Computed values

At the r2SCAN+U level, Cu₂VO₃(PO₄) in Cm shows a 3d orbital population per Cu atom (occupied states) of 9.1, an occupied Cu 3d band centre relative to the VBM of -3.12 eV, a 3d orbital population per V atom (occupied states) of 2.9, an occupied V 3d band centre relative to the VBM of -3.50 eV, a 3p orbital population per P atom (occupied states) of 1.0 and an occupied P 3p band centre relative to the VBM of -5.26 eV.

At the DFT-r2SCAN level, MgHfIn₂ in P4/mmm shows an elastic tensor component C11 of 146 GPa, an elastic tensor component C12 of 40.7 GPa, an elastic tensor component C13 of 53.9 GPa, an elastic tensor component C33 of 150 GPa, an elastic tensor component C44 of 50.9 GPa and an elastic tensor component C66 of 53.7 GPa.

According to r2SCAN+rVV10, Cs₃Cd₂Br₅Cl₂ in I4/mmm has an electron effective mass of 0.42 mₑ.

According to DFT-r2SCAN, CaAu2SnGe in P4/nmm has an elastic tensor component C11 of 102 GPa, an elastic tensor component C12 of 51.3 GPa, an elastic tensor component C13 of 71.5 GPa, an elastic tensor component C33 of 120 GPa, an elastic tensor component C44 of 17.7 GPa and an elastic tensor component C66 of 18.9 GPa.

At the r2SCAN shifted to the HSE06 gap level, K₂SnCl₄·H₂O in Pnma shows a direct absorption edge (α = 1 μm⁻¹) of 4.73 eV, a calculated absorption onset relative to the band gap of 0.03 eV, a direct absorption edge (α = 10 μm⁻¹) of 4.92 eV, a 589 nm absorption coefficient due to k-conserving transitions of 0.00 per μm and a theoretical maximum power conversion efficiency of a 0.5 μm thick solar cell from direct absorption of 0.0 %.

At the r2SCAN+U level, Mg₃Ti₄(PO₄)₆ in P-1 shows a me* (2° from [100]) of 6.8 mₑ.

At the r2SCAN+rVV10 level, La₄InCl₅ in C2/m shows a volume per atom of 30.6 Å^3/atom.

At the DFT-r2SCAN level, Ti₂Ta₄In₃C₃ in C2/c shows an average Bader volume of Ti of 10.0 Å³, an average Bader volume of Ta of 14.8 Å³, an average Bader volume of In of 22.9 Å³ and an average Bader volume of C of 11.9 Å³.

According to r2SCAN+U, weberite-type Ag₂MgCrF₇ has a net spin moment of 0.00 μ_B/atom.

According to r2SCAN+rVV10, cubic antiperovskite Sr₃AsN has a K0 of 54 GPa.

According to r2SCAN+rVV10, C₄H₈CuO₆ in P-1 has an energy above the convex hull of 92 meV per atom, a cohesive energy of 4.52 eV/atom and a density ρ of 2.04 g/cm3.

According to DFT-r2SCAN, Sc₂RhPd in Fm-3m has a Sc 3d projected DOS at the Fermi level (states/eV per Sc atom) of 0.47, a Rh 4d projected DOS at the Fermi level (states/eV per Rh atom) of 0.37 and a Pd 4d projected DOS at the Fermi level (states/eV per Pd atom) of 0.22.

According to DFT-r2SCAN, Ca2NiPd3Sb4 in P-4m2 has a ΔHf of -0.67 eV/atom.

According to r2SCAN+rVV10, TlRhUSe₃ in Cmcm has a 5f orbital population per U atom (occupied states) of 2.9, an occupied U 5f band center relative to the Fermi level of -1.00 eV, a 4p orbital population per Se atom (occupied states) of 4.2 and an occupied Se 4p band center relative to the Fermi level of -3.33 eV.

According to r2SCAN+rVV10, BiCdSe2I in C2/m has an average Bader volume of Bi of 25.4 Å³, an average Bader volume of Cd of 18.2 Å³, an average Bader volume of Se of 30.4 Å³ and an average Bader volume of I of 41.2 Å³.

At the DFT-r2SCAN level, CrFe₃B₂ in Fmm2 shows an unscreened Drude plasma frequency ħω_p of 3.14 eV, an unscreened plasma energy (minimum over polarisation directions) of 2.66 eV, a lowest plasmon energy of 10.94 eV, a solar-weighted absorptance of an optically thick sample of 41 %, a visible light transmittance of a 10 nm film of 15 % and an energy width ΔE of the hyperbolic window of 0.00 eV.

According to DFT-HSE06, Rb₃TbSb₂Te₆ in C2/m (remark: 4f levels left out) has a calculated Eg (direct) of 1.99 eV.

According to DFT-r2SCAN, Ba₂LaCu₄O₈ in Cmmm has a 5p orbital population per Ba atom (occupied states) of 5.9, an occupied Ba 5p band center relative to the Fermi level of -11.29 eV, a 5d orbital population per La atom (occupied states) of 1.2, an occupied La 5d band center relative to the Fermi level of -3.37 eV, a 4f orbital population per La atom (occupied states) of 0.3 and an occupied La 4f band center relative to the Fermi level of -2.12 eV.

At the DFT-r2SCAN level, Y3Zn2Ga4 in C2/m shows a K0 of 79 GPa.

At the DFT-r2SCAN level, CsGa(SeO4)2 in P-3 shows a volume per atom of 16.3 Å^3/atom.

At the DFT-r2SCAN level, SrCuAlSi₂ in I-4m2 shows a N(EF) of 0.17 per eV per atom.

At the DFT-r2SCAN level, Cr₆BC₃ in Amm2 shows a K0 of 213 GPa.

At the r2SCAN with spin–orbit coupling level, RbGe in I4₁/acd shows a valence-band spin splitting of 0.00 meV, a coefficient α of the SOC-induced valence-band spin splitting of 0.00 eV Å, a magnitude of the conduction-band spin splitting of 0.00 meV and a conduction band spin splitting parameter αc of 0.00 eV Å.

According to r2SCAN+rVV10, MnSb₃ in Im-3 has a Sb quadrupolar coupling magnitude of 283 MHz and a highest-frequency Sb NQR line of 78.6 MHz.

At the r2SCAN with spin–orbit coupling level, Rb₃Cd₂Br₃Cl₄ in Immm shows a valence-band spin splitting of 0.00 meV, a coefficient α of the SOC-induced valence-band spin splitting of 0.00 eV Å, a magnitude of the conduction-band spin splitting of 0.00 meV and a conduction band spin splitting parameter αc of 0.00 eV Å.

According to r2SCAN shifted to the HSE06 gap, B₂SO₆ in Ibam has a direct absorption edge (α = 1 μm⁻¹) of 9.33 eV, a calculated absorption onset relative to the band gap of 0.56 eV, a direct absorption edge (α = 10 μm⁻¹) of 9.55 eV, a 589 nm absorption coefficient due to k-conserving transitions of 0.00 per μm and a theoretical maximum power conversion efficiency of a 0.5 μm thick solar cell from direct absorption of 0.0 %.

At the DFT-HSE06 level, LiMnInF₆ in P4₂nm shows a calculated Eg (direct) of 4.23 eV.

At the r2SCAN shifted to the HSE06 gap level, Li₃SmBi₂S₆ in C2/m shows a RI (long-wavelength limit) of 2.79, an electronic dielectric constant of 7.80, a n at 589 nm of 3.06, a birefringence in the long-wavelength limit of 0.134, a Δn(589 nm) of 0.184 and an Abbe number (νd) of 8.4.

According to DFT-r2SCAN, Mg₂AuGa₃ in Pmm2 has a C_abs/V of a small sphere in water (400–700 nm) of 12 μm²/μm³ and a C_abs/V of a small sphere in water (700–1350 nm) of 2.5 μm²/μm³.

At the DFT-r2SCAN level, Cu₅Al in Cmmm shows a Cu 3d projected DOS at the Fermi level (states/eV per Cu atom) of 0.096 and an Al 3p projected DOS at the Fermi level (states/eV per Al atom) of 0.43.

According to DFT-r2SCAN, Sr₃Pd in Pnma has a volume per atom of 39.4 Å^3/atom.

According to DFT-r2SCAN, CaAu₅Ge₂ in Immm has a ΔHf of -0.27 eV/atom.